First-principles data

crystal  system  theory  remark  result
amorphous oxide with a metal composition of In:Ga:Zn = 4:1:1  O atom (bonded to 3 In at 2.05 to 2.07 Å), no defects, quench #4  LAK on r²SCAN geometries  such values missed their lab check; a learned potential made the glass  ¹⁷O QCC (C_Q) 5.59 MHz
amorphous In-Ga oxide (In:Ga = 1:2)  O atom (bonded to 2 In and 1 Ga; 3.93 Å from the defect) at an O vacancy holding two H (charge +2; as one H on metal and a hydroxyl; the missing O was bonded to 1 In and 2 Ga; nearest metals Ga at 1.8 Å, In at 2.1 Å, Ga at 2.2 Å, In at 3.3 Å and Ga at 3.6 Å)  LAK on r²SCAN geometries  such values missed their lab check; a learned potential made the glass; the structure isn't a minimum in HSE06  ¹⁷O QCC (C_Q) 5.58 MHz
amorphous indium zinc oxide with an atomic In:Zn ratio of 1:1  O atom (bonded to 3 In and 1 Zn; 3.15 Å from the defect) at an O vacancy (charge 0; the missing O was bonded to 3 In and 1 Zn; nearest metals Zn at 1.8 Å, In at 2.0 Å, In at 2.5 Å, In at 2.7 Å and Zn at 2.8 Å)  r2SCAN  such values missed their lab check; a learned potential made the glass  ¹⁷O QCC (C_Q) -2.68 MHz; EFG tensor asymmetry 0.33
amorphous In-Ga-Zn oxide (In:Ga:Zn = 3:1:2)  O atom (bonded to 2 In, 1 Ga and 1 Zn; 3.39 Å from the defect) at an O vacancy (charge +2; the missing O was bonded to 2 In and 1 Ga; nearest metals Ga at 2.4 Å, In at 2.6 Å, Ga at 3.2 Å, In at 3.3 Å and Zn at 3.4 Å)  HSE06 on r²SCAN geometries  such values missed their lab check; a learned potential made the glass  ¹⁷O QCC (C_Q) -1.63 MHz
InGaZnO4 in a low-density amorphous state at 5.53 g/cm³  O atom (bonded to 2 In and 1 Ga; to 3 In and 1 Ga without the defect; 2.71 Å from the defect) at an O vacancy holding one H (charge -1; as H on metal; the missing O was bonded to 3 In and 1 Ga; nearest metals Ga at 1.9 Å, In at 2.6 Å, In at 2.7 Å, In at 3.1 Å and Ga at 3.2 Å)  HSE06 on r²SCAN geometries  such values missed their lab check; a learned potential made the glass; metals trap two of the electrons, and in HSE06 such forms are almost never as stable as charge +1; includes a lasting rearrangement of the glass  ¹⁷O QCC (C_Q) 5.67 MHz
amorphous oxide with a metal composition of In:Ga:Zn = 5:1:6  O atom (bonded to 3 In and 1 Zn at 2.03 to 2.24 Å), no defects, quench #3  LAK on r²SCAN geometries  such values missed their lab check; a learned potential made the glass  ¹⁷O QCC (C_Q) 0.65 MHz
amorphous oxide with a metal composition of In:Ga:Zn = 10:1:1  O atom (bonded to 4 In; 2.71 Å from the defect) at interstitial H (charge +1; as a hydroxyl; nearest metals Zn at 2.2 Å, In at 2.6 Å, In at 2.7 Å, In at 2.8 Å and In at 2.9 Å)  r2SCAN  such values missed their lab check; a learned potential made the glass  ¹⁷O QCC (C_Q) -1.97 MHz; EFG tensor asymmetry 0.64
amorphous oxide with a metal composition of In:Ga:Zn = 1:3:2  O atom (bonded to 1 In and 3 Zn at 1.99 to 2.11 Å), no defects, quench #5  r2SCAN  such values missed their lab check; a learned potential made the glass  ¹⁷O QCC (C_Q) -2.62 MHz; EFG tensor asymmetry 0.53